DFT results

| Compound | System | Functional | Remark | Thermochemical threshold energy at 0 K [eV] |
|---|---|---|---|---|
| gas-phase dissociative ionization e⁻ + CuCl(NCMe) → CuCl + MeCN⁺ + 2 e⁻ | NCMe: acetonitrile | CCSD(T)//ωB97X-D3(BJ) | not checked against measurements | 14.07 |